First-principles data

With rev-vdW-DF2//r2SCAN+rVV10, we obtain for ZrCl4 adsorbed on a free monolayer of MoS2, with one top S in 16 missing (coverage 0.72 per nm², intact) (remark: not checked against measurements) a binding energy to the surface (negative if bound) of -0.49 eV.
Calculations on the elementary step *Al(N(CH3)2)2Cl → *Al(N(CH3)2)2 + *Cl over the Al-terminated Al3Ta (110) facet with harmonic transition-state theory on rev-vdW-DF2 (remark: this method missed its lab check on barriers) yield a log10 k_fwd (s⁻¹) at 200 °C of 6.9, a log10 k_fwd (s⁻¹) at 300 °C of 8.0, a log10 k_fwd (s⁻¹) at 400 °C of 8.8, a log10 of the reverse rate constant in s⁻¹ at 300 °C, per site at unit coverages of 12.4 and a common logarithm of the reaction probability per molecule striking the surface from the gas at 300 °C of 0.0.
Calculations on a Zn atom (bonded to 4 O; 3.86 Å from the defect) at an O vacancy (charge +2; the missing O was bonded to 2 Ga and 1 Zn; nearest metals Zn at 2.7 Å, Ga at 2.7 Å, Ga at 3.1 Å, Zn at 3.7 Å and Ga at 3.8 Å) in amorphous Ga-Zn oxide (Ga:Zn = 1:1) with HSE06 on r2SCAN geometries (remark: such values missed their lab check; a learned potential made the glass) yield a ⁶⁷Zn quadrupole coupling C_Q (eQV_zz/h) of 19.2 MHz.
Calculations on the dissociation of adsorbed acac into adsorbed CH3C(O)CHC(CH2)O and H on Pt(111) (acac: acetylacetonate) with rev-vdW-DF2 (remark: not checked against measurements) yield a reaction energy E_rxn, non-interacting separate adsorbates of -0.26 eV.